## single Ru adatom on the Cu(111) surface whose outermost layer is one-quarter Ni
PBEsol results
remark: the same calculation in r2SCAN+rVV10 missed its lab check on metal adatoms; the added element's arrangement is assumed
adsorption energy from the free atom (negative if bound): -4.365 eV